Formula; Symmetry; System; Theory; D(E) averaged from about 0.2 eV below to about 0.2 eV above E_F [states/eV per atom]; Average v_F [10⁵ m/s]
cubic AlPt2Lu; #225; in the ScPt2Al lattice; PBEsol; 0.403; 8.196